Calculated properties

Compound, Symmetry, Functional, E_f [eV per atom]
Zn5S2Te3, "R3m, #160", PBEsol, -0.5